Simulation summary

clean (10-10) surface of β-Si3N4, surface N atom (bonded to 3 Si, and to Hf of the adsorbate; 0.3 Å below the adsorbate-free surface's top heavy atom) beside reacted HfCl4 (split into Cl2Hf (on N and Si) and 2 × Cl (on Si)), coverage 0.76 per nm² / HSE06 ΔSCF on r2SCAN+rVV10 geometries (remark: its lab check passed, but had no case like this; other products may be lower) / core-level N 1s binding energy (from the vacuum level of the adsorbate-free surface, calibrated to one measured line): 404.65 eV / core-level N 1s binding-energy shift (relative to the substrate's own line): 1.07 eV